First-principles data

Task: estimate the r²SCAN result for the (001) surface plane of beta′-Gd$_2$Mo$_3$O$_{12}$.
Answer: surface energy σ 0.6 J m-2

Q: What does r²SCAN give for Zr$_2$BN [R$\bar{3}$m, no. 166] (ISPIN = 1)?
A: The atomic volume is 13 Å^3/atom.

Q: What does r²SCAN give for LiCuAl2Te4 [I-4]?
A: The shear modulus is 20 GPa and the tensile modulus is 53 GPa.

Task: estimate the r²SCAN result for Zr$_4$AsTe$_5$ [C2/m, no. 12].
Answer: mass density 6.27 g/cm^3, E$_{hull}$ (compound itself excluded from the hull) 60 meV per atom, cohesive energy 4.77 eV/atom and N(E$_F$) 0.38 per eV per atom